First-principles data

With BEEF-vdW, we obtain for SnTi2TaS8 (No. 10) an atomic volume of 22.3 A^3/atom.

Calculations on P replacing S (PS) in ZnCdSSe (No. 115) (substituted fraction x = 1/8) with SG4 yield a substitution energy E_sub of 2.17 eV.

With HSE06, we obtain for Sb replacing Se (SbSe) in LiH2SeI (No. 51) (substituted fraction x = 1/8) (remark: doubtful) a calculated widest band gap in the vicinity of the Fermi level of 1.853 eV.

Calculations on Zn replacing Hg (ZnHg) in HgCd3S4 (No. 215) (substituted fraction x = 1/4) with PBEsol (remark: doubtful) yield a substitution energy E_sub of -1.20 eV.

With HSE06+D3, we obtain for a sheet of CaSn2O3 (Pnma) (2 layers) a VBM depth below vacuum of 5.28 eV.

Calculations on Li substituting for As in Cu3AsS4 (P-43m) (1 in 8) with optB88-vdW yield a DOS near EF (about ±0.4 eV) of 0.441 states/eV per atom.

With r2SCAN+D3(BJ), we obtain for neutral Ta on the Ti site (TaTi) in MoTaTi2S8 (No. 44) (supercell of 24 atoms) a DOS near EF (about ±0.4 eV) of 0.489 states/eV per atom.

Calculations on Bi2In2GaSbSe9 (Cm) with r2SCAN+D3(BJ) yield a hole effective mass (harmonic mean over directions) of 0.402 m_0.